## Ru substituting for one Ir atom at a depth of 2.3 Å in Al/Ir-terminated IrAl(110)
RPBE on rescaled rev-vdW-DF2 geometries results
remark: the same calculation in rev-vdW-DF2 missed its lab check on pure metals
substitution energy E_sub (Ru on the Ir site, elemental solid reference states): 0.35 eV
segregation energy relative to the equivalent site 4.4 Å below the surface (negative if this site is favored): 0.19 eV

## (101) surface of α-cristobalite SiO₂ with a single-silanol density of 4.9 nm⁻², Hf atom (in C7H19HfN2O; bonded to O and 2 N, and to 2 O of the surface) of the adsorbed product of the step O-Hf(NEtMe)3* + MeOH → O-Hf(NEtMe)2(OMe)* + HNEtMe (earlier: Hf(NEtMe)4 binds at O-H and loses NEtMe as HNEtMe), at a coverage of 0.61/nm²
HSE06 ΔSCF on r²SCAN+rVV10 geometries results
remark: not checked against measurements; the product may have lower forms; less sure for a transition metal in a compound
Hf 4f7/2 binding energy minus that of Hf coordinated to 4 N in gas-phase TEMAHf: 0.95 eV

## Ir (iridium) (space group Fm3̄m, #225), freestanding (100) thin film (t = 1.35 nm), [001] transport, 7 ML slab, 300 K
PBEsol + non-self-consistent spin-orbit coupling on rescaled r²SCAN geometries results
remark: not checked against measurements
Sharvin conductance per width GSh/W at a Fermi-level offset of -0.2 eV: 28.5 G₀/nm
Sharvin conductance per width GSh/W at a Fermi-level offset of -0.1 eV: 27.0 G₀/nm
Sharvin conductance per width GSh/W at a Fermi-level offset of +0.1 eV: 27.5 G₀/nm
Sharvin conductance per width GSh/W at a Fermi-level offset of +0.2 eV: 27.6 G₀/nm

## wurtzite AlN with Be on 8.33% of the cation sites and Hf on 8.33% of the cation sites, stress-free, one quasi-random Al40Be4Hf4N48 cell
DFT-HSE06 results
static relative permittivity εr normal to c at constant strain: 8.68
εzz (static, z ∥ c) at constant strain: 14.61

## amorphous 4:2:3 indium-gallium-zinc oxide, O atom (bonded to 1 In, 2 Ga and 1 Zn; 3.07 Å from the defect) at an O vacancy holding one H (charge +1; as H on metal; the missing O was bonded to 2 In and 2 Ga; nearest metals Ga at 1.8 Å, Ga at 2.1 Å, In at 2.5 Å, In at 2.5 Å and Zn at 3.2 Å)
LAK on r²SCAN geometries results
remark: such values missed their lab check; a learned potential made the glass
¹⁷O NMR quadrupolar coupling parameter C_Q: -3.15 MHz

## amorphous Ga-Zn oxide (Ga:Zn = 1:1), O atom (bonded to 2 Ga and 1 Zn; 3.03 Å from the defect) at an O vacancy holding one H (charge -1; as H on metal; the missing O was bonded to 3 Ga; nearest metals Ga at 1.8 Å, Ga at 1.9 Å, Ga at 2.3 Å, Zn at 3.1 Å and Zn at 3.2 Å)
DFT-r2SCAN results
remark: such values missed their lab check; a learned potential made the glass; metals trap two of the electrons, and in HSE06 such forms are almost never as stable as charge +1
¹⁷O NMR quadrupolar coupling parameter C_Q: 5.94 MHz
quadrupole asymmetry parameter η: 0.22

## porous OSG (SiCOH) network of composition Si₂₇C₁₈O₄₅H₅₄ with three Si atoms for every two methyl groups, one CO2 molecule
rev-vdW-DF2 on r²SCAN+rVV10 geometries results
remark: not checked against measurements; the glass is a bond-switching model
energy of solution at the energetically preferred site (w.r.t. the free gas, negative means bound, median of 5 model cells): -0.34 eV

## RhAl (rhodium aluminide) (space group Pm3̄m, #221), freestanding 0.81-nm-diameter nanowire oriented along the [111] direction, longitudinal transport at 300 K, one 20-atom Al₁₀Rh₁₀ unit per period
PBEsol on rescaled r²SCAN geometries results
remark: not checked against measurements
ballistic conductance at -0.2 eV relative to the Fermi level: 3.47 G₀
ballistic conductance at -0.1 eV relative to the Fermi level: 3.93 G₀
ballistic conductance at +0.1 eV relative to the Fermi level: 3.88 G₀
ballistic conductance at +0.2 eV relative to the Fermi level: 4.52 G₀

## OH/CoSi₂(111) (Si termination, SiCl precoverage 5.4 nm⁻²), in-plane cell area 1.12 nm²
optB88-vdW//rev-vdW-DF2 results
remark: the same calculation in rev-vdW-DF2 missed its lab check on clean surfaces
E_form using H₂O gas and H₂ gas as references: -0.85 eV
weakening of adsorption relative to the clean surface (positive if weaker): -0.09 eV

## indium gallium oxide (amorphous, 1 In per 1 Ga), In atom (neighbours O at 2.13, 2.13, 2.24, 2.30 and 2.37 Å; H at 1.88 Å; nearest metal In at 3.15 Å; 1.88 Å from the defect) at an O vacancy holding one H (charge +1; as H on metal; the missing O was bonded to 2 In and 1 Ga; nearest metals In at 1.8 Å, In at 2.0 Å, Ga at 2.8 Å, In at 3.6 Å and Ga at 3.7 Å)
HSE06 ΔSCF on r²SCAN geometries results
remark: not checked against measurements; a learned potential made the glass; includes a lasting rearrangement of the glass; without the cell's charged background, about 0.2 eV higher per unit of positive charge
ΔBE(In 3d) relative to the In mean in the defect-free film: -0.20 eV

## gas-phase reaction MoO2Br2 + NH3 → MoO2Br(NH2) + HBr
PBE0-D3(BJ) results
remark: not checked against measurements; the barrier from the reactants' complex may be much higher
Δ‡H (one step, 298 K, from separated reactants): 64.2 kJ mol⁻¹
S(TS) − ΣS(separated reactants) at 298 K and 1 bar, one step: -138 J/(mol K)

## gas-phase dissociative electron attachment e⁻ + Si(NMe2)(OMe)3 → Si(NMe2)(OMe)2⁻ + OCH3
ωB97M-V//ωB97X-D3(BJ) results
remark: not checked against measurements
thermochemical reaction threshold ΔE(0 K): 3.90 eV

## initially bare (110)-oriented rutile TiO₂ after a surface uptake of 3.5 × 10¹⁴ HF/cm², removal of one surface atom as TiF4(g), surface area of 1.15 nm² per cell
rev-vdW-DF2//r²SCAN+rVV10 results
remark: not checked against measurements; a rebuilt layer, which a real surface needn't reach; an upper bound; sensitive to the slab's thickness
lowest removal energy found among the sites, with any ligands supplied by the surface: 4.22 eV

## gas-phase dissociative electron attachment e⁻ + SnCl3(OtBu) → SnCl2(OtBu) + Cl⁻
r²SCAN-D4//ωB97X-D3(BJ) results
remark: not checked against measurements
thermochemical reaction threshold ΔE(0 K): -0.07 eV

## gaseous InMe2Cl, name: chlorodimethylindium
PBE0-D3(BJ)//ωB97X-D3(BJ) results
remark: not checked against measurements
VIE: 9.46 eV
adiabatic IP: 8.81 eV
adiabatic electron affinity (EA_a): 0.83 eV
VDE of the anion: 1.72 eV

## the gas-phase dissociative electron attachment e⁻ + GaF2Br → GaF2⁻ + Br
ωB97M-V//ωB97X-D3(BJ) results
remark: not checked against measurements
thermochemical reaction threshold ΔE(0 K): 0.53 eV

## amorphous InGaZnO₄ generated with a cooling rate of 3 K/ps, O atom (bonded to 2 Ga and 1 Zn; 2.94 Å from the defect) at interstitial H (charge +1; as a hydroxyl; nearest metals Ga at 2.3 Å, Zn at 2.4 Å, Zn at 2.5 Å, Ga at 2.6 Å and Zn at 3.2 Å)
DFT-r2SCAN results
remark: such values missed their lab check; a learned potential made the glass
¹⁷O NMR quadrupolar coupling parameter C_Q: 4.67 MHz
quadrupole asymmetry parameter η: 0.52

## a-Al₂O₃ with a surface OH coverage of 7.2 per nm², reaction O-H* + HfCl4 → O-HfCl3* + HCl at a full inhibitor layer of bis(dimethylamino)dimethylsilane (bound by SiMe2(NMe2)2 + H* → SiC4H12N* + C2H7N; 1.8 per nm²), less one molecule per cell,, 1.11 nm² slab cell, gas phase at 10 Pa
transition-state theory on HSE06-D3(BJ)//r²SCAN+rVV10 results
remark: not checked against measurements; one patch of a glass that a learned potential made; the slab has a lower form; with estimated vibrations
Arrhenius parameter Ea for the rate constant from the adsorbed state at 250 °C: 0.98 eV
base-10 logarithm of the unimolecular rate constant from the adsorbed state in s⁻¹ at 250 °C: 3.7
common logarithm of the rate coefficient for the reverse process (per second) at 250 °C: 11.8
base-10 logarithm of the reactive sticking coefficient, 250 °C: 0.0

## a-HfO₂ with a surface OH coverage of 6.7 per nm², reaction C4H10O3P* + H* → C4H10 + HO3P* at a full inhibitor layer of butylphosphonic acid (bound by BuPO3H2 + OH* → PC4H10O3* + H2O; 3.3 per nm²), A = 1.19 nm² per cell
ωB97M-V//r²SCAN+rVV10 results
remark: r2SCAN+rVV10 missed its lab check on layers' densities and losses; one patch of a glass that a learned potential made; other bonds change too
Ea: 3.95 eV
reaction energy excluding product desorption: 2.64 eV
reaction energy including product desorption: 3.24 eV
product desorption energy: 0.60 eV

## Ni (nickel) (space group Fm3̄m, #225), foreign Cd atom on the (100) crystal face, surface: vicinal (9 1̄ 1) (no reconstruction), step-edge direction: [011], terrace width: 11.0 Å, coverage: 1 Cd per 7.3 Å of step, reference: Cd substituted for top-layer Ni at mid-terrace
DFT-PBEsol results
remark: not checked against measurements
E_site (solute replacing Ni at the step edge): -0.08 eV
site energy for substitution of a top-layer Ni atom at the foot of the step: 0.67 eV
E_site (solute adatom attached to the step, μ_Ni = E_bulk per atom): -0.10 eV
terrace adatom site energy E_site (bulk reference for the extra host Ni atom): 0.29 eV

## a Ga dangling bond (backed by three N) near the interface of HfO2 on GaN(0001), 0.7 Å into the GaN from interface 1, the Ga face, (0001), of GaN against HfO2, total charge +1, reaction: Ga-H + H on an anion → bare Ga + H2
HSE06 + transition-state theory with a kT/h prefactor results
remark: one path at one site in one model; not checked against measurements
log₁₀ of the forward reaction rate (s⁻¹) including zero-point energy at 125 °C: 4.5
log₁₀ of the forward reaction rate (s⁻¹) including zero-point energy at 400 °C: 8.1
log10 of the reverse-reaction rate per second with zero-point vibrational energy correction, 125 °C: 8.3
log10 of the reverse-reaction rate per second with zero-point vibrational energy correction, 400 °C: 10.4

## O vacancy near the amorphous SiO₂/amorphous InGaZnO₄ interface, 2.2 Å into the amorphous InGaZnO4 from interface 2, total charge +2, reaction: H in the O vacancy + H on a nearby anion → the vacancy + H2
r²SCAN + harmonic transition-state theory results
remark: one path at one site in one model; the reactants have a lower arrangement; only H's modes are counted; no tunnelling; not checked against measurements
kH/kD for the forward reaction at 125 °C: 2.2
kH/kD for the forward reaction at 400 °C: 1.7

## AlN:Ga (33.3 cat%), layered hexagonal structure with the layers fixed flat, fully relaxed Al₃₂Ga₁₆N₄₈ supercell, one special quasi-random structure
DFT-r2SCAN results
unit-cell edge length a: 3.297 angstrom
lattice parameter c: 4.329 angstrom

## zero-bias MIM junction of FE Hf₀.₅Zr₀.₅O₂(001) (Pca2_1) with W(110) on both sides, 8 cation planes thick, ordered alloy, bcc W strained to fit the film, abrupt single-domain model, polarization counted from cubic fluorite, with 1/2 O removed and 1/2 F added for each outermost cation at its top interface
TASK on r²SCAN+rVV10 geometries results
remark: not checked against measurements
change in mean electron barrier of both interfaces on polarization reversal (Pup − P_down): 0.07 eV

## B diffusion into the Ta(110) surface, boron coverage 1.6 nm⁻², from the most favorable site on the surface to the most favorable one at most 2.15 Å beneath it
rev-vdW-DF2 + harmonic transition-state theory results
remark: not checked against measurements
log10 k (k in s⁻¹) at 200 °C: 2.6
log10 k (k in s⁻¹) at 300 °C: 4.4
log10 k (k in s⁻¹) at 400 °C: 5.6

## gas-phase reaction CoCp(CO) + SiH3NHSiH3 → CoH(N(SiH3)2)Cp(CO), second reactant: a molecular model of an imide bridge; surface modeled: silicon nitride
transition-state theory with Eckart tunneling on ωB97M-V//ωB97X-D3(BJ) results
remark: not checked against measurements; needs a change of spin, so may be far slower
log10 k (k in cm³ molecule⁻¹ s⁻¹, 100 °C, singlet path, high-pressure limit): -28.4
log10 k (k in cm³ molecule⁻¹ s⁻¹, 200 °C, singlet path, high-pressure limit): -26.0
log10 k (k in cm³ molecule⁻¹ s⁻¹, 300 °C, singlet path, high-pressure limit): -24.4
log10 k (k in cm³ molecule⁻¹ s⁻¹, 400 °C, singlet path, high-pressure limit): -23.1

## HCl/In₀.₅Ga₀.₅As(110) adsorption system with a bare substrate, molecular adsorption, coverage 0.69 nm⁻²
ωB97M-V//r²SCAN+rVV10 results
remark: the same calculation in r2SCAN+rVV10 missed its lab check; the alloy is an ordered stand-in; at best metastable, as a reacted form is lower in r2SCAN+rVV10
binding energy to the surface (negative if bound): -0.44 eV

## (2×1)-reconstructed Si(100) surface with each dimer atom capped by a single H, band of the bend of SiH bonded to three Si (2 modes per cell) at the reacting site before the step Si-H* + BCl3 → Si-BCl2* + HCl, in-plane cell area of 1.2 nm²
r²SCAN+rVV10 results
harmonic wave number of the lowest-energy mode in the band: 613 cm^-1
ν̃_harm of the band's highest-wavenumber component: 621 cm^-1

## Si-N bond breaking by acid hydrolysis (H₃O⁺ in water, Si3N4 cluster model Si(OH)₃-NH₂), 6 additional explicit H₂O, etchant at 1 mol L⁻¹, associative reaction path
PBE0-D3(BJ)/SMD//B3LYP-D4 results
remark: this method missed its lab check
ΔG(separated reactants → reactant complex) at 25 °C: -19.4 kJ mol⁻¹
ΔG_TS1 relative to the sum of the isolated reactants (Si–O bond making, T = 25 °C): 5.1 kJ mol⁻¹
G_rel of the 1st intermediate (adduct, T = 25 °C, referenced to separated reactants): -14.3 kJ mol⁻¹
relative Gibbs energy of the adduct INT2 (25 °C, separated reactants as zero): -11.0 kJ mol⁻¹
TS3 free energy vs. free reactants (Si-N bond rupture, 25 °C): 10.1 kJ mol⁻¹
Gibbs free energy of the product complex relative to the separated reactants at 25 °C: -81.6 kJ mol⁻¹

## ZrO₂ in the antipolar Pbca structure, dual-substituted on the cation sublattice with 12.5% La and 12.5% Nb, fully relaxed Zr₂₄La₄Nb₄O₆₄ supercell, one special quasi-random structure
DFT-r2SCAN results
remark: not checked against measurements
shortest pseudocubic lattice parameter: 5.109 angstrom
middle pseudocubic lattice parameter: 5.163 angstrom
longest pseudocubic lattice parameter: 5.308 angstrom

## unimolecular decomposition of GeF₃I(g) to GeF₂I(g) and F(g)
CCSD(T)//ωB97X-D3(BJ) results
remark: not checked against measurements
bond dissociation energy at 0 K: 5.23 eV

## polar orthorhombic (Pca21) Hf0.5Zr0.5O2 with Ti on 6.25% of the cation sites, (111) film at 0% biaxial strain, one quasi-random Hf15Zr15Ti2O64 cell
DFT-PBEsol results
remark: not checked against measurements
unit-cell edge length a: 5.235 angstrom
unit-cell edge b: 5.013 angstrom
lattice parameter c: 5.039 angstrom